First-principles data

Task: estimate the LAK on r2SCAN geometries result for an In atom (bonded to 5 O; 3.80 Å from the defect) at an O vacancy (charge +2; the missing O was bonded to 1 In, 1 Ga and 2 Zn; nearest metals Ga at 2.0 Å, Zn at 2.1 Å, Zn at 2.2 Å, In at 2.4 Å and Ga at 3.5 Å) in amorphous InGaZnO4 (remark: such values missed their lab check, which had only other elements; a learned potential made the glass).
Answer: C_Q(¹¹⁵In) -150 MHz

Q: What does LAK on r2SCAN geometries give for an In atom (bonded to 5 O; 3.78 Å from the defect) at an O vacancy (charge +2; the missing O was bonded to 3 In and 1 Ga; nearest metals Ga at 2.1 Å, In at 2.5 Å, In at 2.5 Å, In at 2.6 Å and Zn at 2.8 Å) in amorphous phase of In-Ga-Zn-O with 4:1:1 cation stoichiometry (remark: such values missed their lab check, which had only other elements; a learned potential made the glass)?
A: The C_Q(¹¹⁵In) is -99 MHz.

Q: What does HSE06 on r2SCAN geometries give for an In atom (neighbours O at 2.04, 2.22, 2.23, 2.32 and 2.43 Å; H at 1.80 Å; nearest metal Ga at 2.93 Å; 1.8 Å from the defect) at an O vacancy holding one H (charge +1; as H on metal; the missing O was bonded to 2 In and 1 Zn; nearest metals In at 1.8 Å, Zn at 1.9 Å, In at 2.1 Å, In at 3.3 Å and Zn at 3.4 Å) in amorphous phase of In-Ga-Zn-O with 3:1:1 cation stoichiometry (remark: such values missed their lab check, which had only other elements; a learned potential made the glass; includes a lasting rearrangement of the glass)?
A: The C_Q(¹¹⁵In) is -377 MHz and the EFG asymmetry parameter η is 0.50.

Q: What does HSE06 on r2SCAN geometries give for an In atom (with a share of the trapped electrons; neighbours O at 2.15, 2.23, 2.24, 2.36 and 2.36 Å; nearest metal In at 2.85 Å; 3.03 Å from the defect) at interstitial H (charge -1; as a hydroxyl; nearest metals In at 2.2 Å, In at 2.4 Å, In at 2.5 Å, In at 3.0 Å and In at 3.4 Å) in amorphous In2O3 (remark: such values missed their lab check, which had only other elements; a learned potential made the glass; it may ionize in a larger cell; metals trap two of the electrons, and in HSE06 such forms are almost never as stable as charge +1)?
A: The C_Q(¹¹⁵In) is -64 MHz and the EFG asymmetry parameter η is 0.75.

Task: estimate the LAK on r2SCAN geometries result for an In atom (bonded to 6 O; 3.84 Å from the defect) at an O vacancy (charge +2; the missing O was bonded to 1 In and 2 Ga; nearest metals In at 2.0 Å, Ga at 2.6 Å, Ga at 2.7 Å, Zn at 3.1 Å and Zn at 3.3 Å) in amorphous phase of In-Ga-Zn-O with 2:1:1 cation stoichiometry (remark: such values missed their lab check, which had only other elements; a learned potential made the glass; the sign means little, as η is near 1).
Answer: C_Q(¹¹⁵In) 237 MHz

Task: estimate the LAK on r2SCAN geometries result for an In atom (bonded to 5 O; 3.79 Å from the defect) at an O vacancy (charge +2; the missing O was bonded to 4 In; nearest metals In at 2.1 Å, In at 2.3 Å, In at 2.7 Å, In at 2.9 Å and In at 3.2 Å) in amorphous phase of In-Ga-Zn-O with 10:1:1 cation stoichiometry (remark: such values missed their lab check, which had only other elements; a learned potential made the glass).
Answer: C_Q(¹¹⁵In) 312 MHz

Task: estimate the LAK on r2SCAN geometries result for an In atom (bonded to 6 O at 2.10 to 2.64 Å) in amorphous phase of In-Ga-Zn-O with 1:2:1 cation stoichiometry (defect-free quenched configuration #4) (remark: such values missed their lab check, which had only other elements; a learned potential made the glass; the sign means little, as η is near 1).
Answer: C_Q(¹¹⁵In) -187 MHz

Q: What does HSE06 on r2SCAN geometries give for an In atom (bonded to 5 O; 2.98 Å from the defect) at interstitial H (charge -1; as a hydroxyl; nearest metals Zn at 2.5 Å, Zn at 2.5 Å, Zn at 2.6 Å, Zn at 2.6 Å and In at 2.7 Å) in amorphous InZnO_x (In/Zn = 1/2) (remark: such values missed their lab check, which had only other elements; a learned potential made the glass; it may ionize in a larger cell; metals trap two of the electrons, and in HSE06 such forms are almost never as stable as charge +1; the sign means little, as η is near 1)?
A: The C_Q(¹¹⁵In) is -205 MHz.

Task: estimate the HSE06 on r2SCAN geometries result for an In atom (bonded to 6 O at 2.12 to 2.24 Å) in amorphous In-Ga-Zn oxide (In:Ga:Zn = 2:1:2) (defect-free, quenched sample 3) (remark: such values missed their lab check, which had only other elements; a learned potential made the glass).
Answer: C_Q(¹¹⁵In) -188 MHz

Task: estimate the r2SCAN result for an In atom (with a share of the trapped electrons; neighbours O at 2.04, 2.21, 2.39 and 2.39 Å; H at 1.89 Å; nearest metal Ga at 2.68 Å; 1.74 Å from the defect) at an O vacancy holding one H (charge -1; as H on metal; the missing O was bonded to 3 In and 1 Ga; nearest metals Ga at 1.6 Å, In at 1.7 Å, In at 2.3 Å, In at 2.5 Å and Ga at 3.7 Å) in amorphous phase of In-Ga-Zn-O with 3:2:1 cation stoichiometry (remark: such values missed their lab check, which had only other elements; a learned potential made the glass; it may ionize in a larger cell; metals trap two of the electrons, and in HSE06 such forms are almost never as stable as charge +1; the sign means little, as η is near 1).
Answer: C_Q(¹¹⁵In) -225 MHz and EFG asymmetry parameter η 0.98

Task: estimate the r2SCAN result for an In atom (bonded to 6 O; 2.82 Å from the defect) at interstitial H (charge -1; as a hydroxyl; nearest metals In at 2.6 Å, In at 2.7 Å, Ga at 2.8 Å, In at 2.8 Å and In at 3.0 Å) in amorphous InGaO_x (In/Ga = 1/1) (remark: such values missed their lab check, which had only other elements; a learned potential made the glass; the structure isn't a minimum in HSE06; metals trap two of the electrons, and in HSE06 such forms are almost never as stable as charge +1; includes a lasting rearrangement of the glass).
Answer: C_Q(¹¹⁵In) -155 MHz and EFG asymmetry parameter η 0.29

Q: What does r2SCAN give for an In atom (bonded to 6 O; 2.63 Å from the defect) at interstitial H (charge +1; as a hydroxyl; nearest metals Zn at 2.6 Å, Zn at 2.6 Å, In at 2.6 Å, Zn at 2.8 Å and Zn at 2.8 Å) in amorphous phase of In-Ga-Zn-O with 5:1:6 cation stoichiometry (remark: such values missed their lab check, which had only other elements; a learned potential made the glass; includes a lasting rearrangement of the glass)?
A: The C_Q(¹¹⁵In) is 94 MHz and the EFG asymmetry parameter η is 0.37.

Task: estimate the HSE06 on r2SCAN geometries result for an In atom (neighbours O at 2.11, 2.12, 2.15 and 2.19 Å; H at 1.80 Å; nearest metal Zn at 3.00 Å; 1.8 Å from the defect) at interstitial H (charge -1; as H on metal; nearest metals In at 1.8 Å, Zn at 2.0 Å, In at 2.8 Å, Ga at 2.9 Å and Zn at 3.2 Å) in amorphous In-Ga-Zn oxide (In:Ga:Zn = 1:3:2) (remark: such values missed their lab check, which had only other elements; a learned potential made the glass; usually not the lowest form at this charge).
Answer: C_Q(¹¹⁵In) -83 MHz and EFG asymmetry parameter η 0.79

Q: What does r2SCAN with semicore states give for an In atom (bonded to 6 O at 2.05 to 2.48 Å) in amorphous phase of In-Ga-Zn-O with 4:2:3 cation stoichiometry (defect-free quenched configuration #6) (remark: such values missed their lab check, which had only other elements; a learned potential made the glass)?
A: The C_Q(¹¹⁵In) is -271 MHz.

Task: estimate the LAK on r2SCAN geometries result for an In atom (bonded to 6 O; 3.28 Å from the defect) at interstitial H (charge +1; as a hydroxyl; nearest metals In at 2.4 Å, In at 2.7 Å, In at 2.8 Å, In at 2.9 Å and In at 3.3 Å) in amorphous In-Zn oxide (In:Zn = 2:1) (remark: such values missed their lab check, which had only other elements; a learned potential made the glass; the sign means little, as η is near 1).
Answer: C_Q(¹¹⁵In) 172 MHz

Q: What does LAK on r2SCAN geometries give for an In atom (bonded to 6 O at 2.05 to 2.46 Å) in amorphous In-Ga-Zn oxide (In:Ga:Zn = 5:1:3) (defect-free, quenched sample 4) (remark: such values missed their lab check, which had only other elements; a learned potential made the glass)?
A: The C_Q(¹¹⁵In) is 163 MHz.